one Mn atom on free-standing monolayer 1T-TiS2 with one S vacancy in the upper face | HSE06+rVV10 on r²SCAN+rVV10 geometries (remark: not checked against measurements) | through-sheet diffusion barrier from above, starting at the landing site: 2.01 eV | out-of-plane diffusion barrier across the sheet from the bottom side, from the landing site: 2.00 eV
Pd adatom on free-standing 1H-MoSe2 monolayer with a MoSe_3 vacancy cut from the upper face, one Mo removed with three of its Se neighbours | rev-vdW-DF2 on r²SCAN+rVV10 geometries (remark: not checked against measurements; leaving the opening costs more) | through-sheet diffusion barrier from above, starting at the landing site: 0.50 eV | out-of-plane diffusion barrier across the sheet from the bottom side, from the landing site: 0.02 eV
one V atom on free-standing graphene with a trivacancy | r²SCAN+rVV10 (remark: not checked against measurements; the atom falls into the opening, which then holds it; leaving the opening costs more) | barrier to cross the sheet from its landing position: 0.00 eV
lone Cu atom on a free-standing graphene membrane with a divacancy, 4 of its perimeter carbon atoms being replaced by O | RPBE on r²SCAN+rVV10 geometries (remark: not checked against measurements) | barrier to cross the sheet from its landing position: 0.61 eV
one Pd atom on free-standing pristine monolayer 1H-MoTe2 | RPBE on r²SCAN+rVV10 geometries (remark: not checked against measurements) | barrier to cross the sheet from its landing position: 1.25 eV
Ta adatom on a free-standing 1H-MoS2 monolayer containing a single top-layer S vacancy | rev-vdW-DF2 on r²SCAN+rVV10 geometries (remark: not checked against measurements; from below, a trap on the path costs more to leave) | through-sheet diffusion barrier from above, starting at the landing site: 3.44 eV | out-of-plane diffusion barrier across the sheet from the bottom side, from the landing site: 1.83 eV
1T-HfSe2 monolayer, free-standing, with adjacent upper-face and lower-face Se vacancies at minimum separation and one Mo atom | RPBE on r²SCAN+rVV10 geometries (remark: not checked against measurements; may not be converged; the empty opening is metastable) | barrier to cross the sheet from its landing position: 1.16 eV
one Cr atom on suspended single-layer 1H-MoSe2 with one O substituting for Se on the upper side | HSE06+rVV10 on r²SCAN+rVV10 geometries (remark: not checked against measurements; assumes that the spin changes freely) | through-sheet diffusion barrier from above, starting at the landing site: 2.24 eV | out-of-plane diffusion barrier across the sheet from the bottom side, from the landing site: 2.03 eV
single H atom interacting with a perfect free-standing graphene monolayer | rev-vdW-DF2 on r²SCAN+rVV10 geometries (remark: r2SCAN+rVV10 missed the one such barrier measured; the atom probably desorbs more easily than it passes; partly strain, at r2SCAN+rVV10's lattice constant) | Ea for sheet penetration from the landing site: 4.13 eV
single Cr atom on freestanding h-BN monolayer with a 21.8° tilt grain boundary of pentagon-heptagon (5-7) pairs containing N-N bonds | RPBE on r²SCAN+rVV10 geometries (remark: not checked against measurements; a trap on the path costs more to leave; from below, a trap on the path costs more to leave) | through-sheet diffusion barrier from above, starting at the landing site: 1.16 eV | out-of-plane diffusion barrier across the sheet from the bottom side, from the landing site: 1.19 eV
Cr adatom on freestanding perfect graphene, biaxially stretched by 6% | rev-vdW-DF2 on r²SCAN+rVV10 geometries (remark: not checked against measurements; assumes that the spin changes freely) | barrier to cross the sheet from its landing position: 2.93 eV
one Rh atom on a perfect, vacancy-free 1H-NbS2 ML sheet (freestanding) | RPBE on rev-vdW-DF2 geometries (remark: not checked against measurements) | barrier to cross the sheet from its landing position: 2.30 eV | permeation barrier across the sheet, referenced to the lowest-energy site: 2.92 eV